Zn substituting for Ga in AgCu2GaS4 (Pmn21) (1 in 4) was studied in HSE06 hybrid DFT, where its density of states within about 0.4 eV of the Fermi level equals 0.499 states/eV per atom.
The neutral V_Sn defect (site 4 of 4) in monoclinic tin germanide Sn2Ge3 (Cm) (periodic cell with 30 atoms) was studied in r2SCAN meta-GGA, where its density of states within about 0.4 eV of the Fermi level equals 0.228 states/eV per atom.
Within HSE03, orthorhombic RuRh5Al6 intermetallic (Immm) is found to have a density of states within about 0.4 eV of the Fermi level of 0.136 states/eV per atom.
orthorhombic CuMnO2F2 (Cmmm) was studied in HSE06 hybrid DFT, where its density of states within about 0.4 eV of the Fermi level equals 0.133 states/eV per atom, its spin polarisation near the Fermi level equals 100 % and its largest spin moment on one atom equals 3.269 μB.
A neutral Ag-on-Au antisite (site 2 of 2) in Mg2Sc2Au2AgZn (P-4m2) (32-atom cell) was studied in rev-vdW-DF2, where its density of states within about 0.4 eV of the Fermi level equals 0.533 states/eV per atom.
Within HISS, the neutral H_i defect in cubic potassium niobium ruthenium oxide K2NbRuO6 (Fm-3m) (periodic cell with 40 atoms) is found to have a density of states within about 0.4 eV of the Fermi level of 0.188 states/eV per atom.
Pd9CuIn2 (P4/mmm) was studied in r2SCAN+D3(BJ)-ATM, where its density of states within about 0.4 eV of the Fermi level equals 0.765 states/eV per atom.
Within GGA-PBEsol, the Sb_As defect (site 1 of 2) in tetragonal Sc8GeAs5 (I-4) (substitution level 1/10) is found to have a density of states within about 0.4 eV of the Fermi level of 0.843 states/eV per atom.
La7Pt28Al19Sn2 (P-1) (middle pair) was studied in r2SCAN meta-GGA, where its density of states within about 0.4 eV of the Fermi level equals 0.275 states/eV per atom and its interaction energy of the pair (negative for attraction) equals -0.044 eV.
cubic nickel silicide NiSi2 (Fm-3m) was studied in HSE06 hybrid DFT, where its density of states within about 0.4 eV of the Fermi level equals 0.231 states/eV per atom.
The Si_Ge defect in orthorhombic tantalum germanide Ta2Ge (Pnma) (substitution level 1/8) was studied in HSE06 hybrid DFT, where its density of states within about 0.4 eV of the Fermi level equals 0.287 states/eV per atom.
A neutral Co vacancy (site 1 of 2) in Ti6Co7Al16 (Fm-3m) (29-atom cell) was studied in LDA (VWN), where its density of states within about 0.4 eV of the Fermi level equals 0.709 states/eV per atom.